| Formula | Space group | System | Method | Remark | Result |
|---|---|---|---|---|---|
| indium gallium oxide (amorphous, 3 In per 1 Ga) | - | Ga atom (bonded to 5 O at 1.88 to 2.05 Å), quenched structure 6, no defects | r2SCAN with semicore states | such values missed their lab check; a learned potential made the glass; the sign means little, as η is near 1 | quadrupole coupling C_Q of ⁷¹Ga 21.2 MHz |
| P at the symmetric Σ9 (114)[1-10] tilt GB in Rh (fcc) | - | substitutional at Rh site, 0.82 solute atoms/nm² | LAK + Landauer transport | the same calculation in r2SCAN missed its lab check on pure metals' clean boundaries; may not be converged | specific resistance added to the clean boundary's 0.045 fΩ m²; specific resistance 0.444 fΩ m²; mean electron reflection probability 51.5 %; Landauer conductance per area 1.160 ×10¹⁵ S/m² |
| reaction Mo((CH3)3CN)2Cl2* → Mo((CH3)3CN)Cl2* + (CH3)3CN* on Mo(110) precovered with 3.4 C2H5 per nm² | - | simulation cell of 1.75 nm² in the surface plane | RPBE//rev-vdW-DF2 | - | energy of the transition state relative to the gas-phase reactant 1.23 eV; energy of the transition state less that on the clean surface, both relative to the gas 2.79 eV |
| the gas-phase oxygen transfer Ru(CH2CHCHCH2)(CO)2 + N2O → RuO(CH2CHCHCH2)(CO)2 + N2 | - | - | transition-state theory with Eckart tunneling on PBE0-D3(BJ)//ωB97X-D3(BJ) | the same calculation in ωB97M-V missed its lab check on rates; a far lower saddle may exist | log10 of the rate constant in cm³ molecule⁻¹ s⁻¹ (100 °C, high-pressure limit) -31.8; log10 of the rate constant in cm³ molecule⁻¹ s⁻¹ (200 °C, high-pressure limit) -27.9; log10 of the rate constant in cm³ molecule⁻¹ s⁻¹ (300 °C, high-pressure limit) -25.4; log10 of the rate constant in cm³ molecule⁻¹ s⁻¹ (400 °C, high-pressure limit) -23.5 |
| Co | P63/mmc, no. 194 | interstitial sulfur (S_i), ferromagnetic host, most favorable position, sulfur adjacent to 7 cobalt atoms, supplied by H2S giving off H2 | PBEsol on rescaled RPBE geometries | not checked against measurements | solution energy (without zero-point energy) 2.49 eV; solution energy (with zero-point energy from RPBE) 2.43 eV |
| Ga3AlP4 | P-43m | interstitial Fe, an ordered alloy | DFT-HSE06 | a lower state may be missing; less sure for a partly filled d or f shell; this method missed its lab check | transition level above valence band (+2/+1) 0.53 eV; transition level below conduction band (+2/+1) 1.75 eV; transition level above valence band (+1/0) 1.82 eV; transition level below conduction band (+1/0) 0.46 eV |
| amorphous InGaZnO4 quenched at 3 K/ps | - | In atom (bonded to 6 O at 2.10 to 2.55 Å), quenched structure 6, no defects | LAK on r2SCAN geometries | such values missed their lab check, which had only other elements; a learned potential made the glass; the sign means little, as η is near 1 | quadrupole coupling C_Q of ¹¹⁵In -248 MHz |
| unpassivated GaP(110) surface | - | etch step CHF3(g) → CHF2 (on 1 P) + F (on 1 Ga) (CHF3 breaking its C-F bond), lateral cell area of 1.25 nm² | HSE06-D3(BJ)//r2SCAN+rVV10 | not checked against measurements | adsorption energy before reaction (negative if bound) -0.28 eV; reaction energy (from the separated reactants to the product) -0.86 eV |
| β-Ga2O3 | C2/m, no. 12 | osmium incorporated on the gallium sublattice (Os_Ga), charge +1, spin 1, on the Ga site with 6 O at a mean 2.00 Å, about Cs symmetry, nucleus: Ga with 4 O at 1.82 to 1.88 Å, 3.38 Å from the atom with the most spin, mean of 2 alike | DFT-HSE06 | the isotropic part lacks core polarization | principal ⁶⁹Ga hyperfine value (smallest in size) 16.4 MHz; principal ⁶⁹Ga hyperfine value (middle in size) 16.8 MHz; principal ⁶⁹Ga hyperfine value (largest in size) 21.9 MHz |
| indium zinc oxide (amorphous, 5 In per 1 Zn) | - | Zn atom (bonded to 4 O; 3.35 Å from the defect) at an O vacancy (charge 0; the missing O was bonded to 3 In and 1 Zn; nearest metals In at 2.0 Å, In at 2.2 Å, In at 2.5 Å, Zn at 3.3 Å and In at 3.5 Å) | HSE06 on r2SCAN geometries | such values missed their lab check; a learned potential made the glass; it may ionize in a larger cell | quadrupole coupling C_Q of ⁶⁷Zn 36.4 MHz |
| O-precovered Ir(111) (7.8 O per nm²) with adsorbed IrCl(CO)3 | - | simulation cell of 1.03 nm² in the surface plane | rev-vdW-DF2 | - | shortest bond from adsorbate Ir to surface Ir 2.68 Å; shortest bond from adsorbate C to surface Ir 2.02 Å; shortest bond from adsorbate Cl to surface Ir 2.38 Å; longest Ir-C bond length within the adsorbate 2.05 Å; longest C-O bond length within the adsorbate 1.18 Å; Ir-Cl bond length within the adsorbate 2.65 Å |
| fluorine-terminated m-HfO2(001) with a bridging F density of 7.6 nm⁻² | - | O atom (bonded to O, and to Hf of the surface) of intact adsorbed O3, adsorption density 0.95 nm⁻² | r2SCAN+rVV10 | one of several forms of this termination; the surface is metastable, as it has a lower form | bond length O-O 1.28 Å; bond length O-Hf (to the surface) 2.40 Å; height above the adsorbate-free surface's top heavy atom 1.2 Å |
| indium gallium oxide (amorphous, 1 In per 5 Ga) | - | In atom (bonded to 6 O at 2.07 to 2.33 Å), quenched structure 4, no defects | r2SCAN with semicore states | such values missed their lab check, which had only other elements; a learned potential made the glass; the sign means little, as η is near 1 | quadrupole coupling C_Q of ¹¹⁵In 207 MHz |
| OH⁻-mediated Ge–Si bond scission in the SiGe model cluster GeH2(SiH3)-SiH3 in water | - | 1 M etchant, +2 explicit H2O, direct reaction, no adduct formed | LC-ωPBE-D3(BJ)/SMD//B3LYP-D4 | this method missed its lab check | Gibbs energy of the reactant complex relative to the separated reactants (25 °C) 28.3 kJ/mol; Gibbs energy of the first transition state relative to the separated reactants (Ge-O forms and Ge-Si breaks, 25 °C) 114.2 kJ/mol; Gibbs energy of the intermediate relative to the separated reactants (with the bond broken and a new group on the center, 25 °C) 109.0 kJ/mol; Gibbs energy of the second transition state relative to the separated reactants (H transfer, 25 °C) 112.9 kJ/mol; Gibbs energy of the product complex relative to the separated reactants (25 °C) 34.0 kJ/mol |
| gas-phase dissociation CoCp(C2Me2)(CO) → Co(C2Me2)(CO) + Cp | - | C2Me2: 2-butyne | B2GP-PLYP-D3(BJ)//ωB97X-D3(BJ) | not checked against measurements; the double hybrid and the other functionals disagree; spin-contaminated; an electronic state is unsure | bond dissociation energy at 0 K 4.77 eV |
| substitutional P on the Ta site in amorphous Ta50N32O18 | - | site-averaged | DFT-r2SCAN | not checked against measurements; a learned potential made the glass | substitution energy (against bulk P and bulk Ta) 1.02 eV |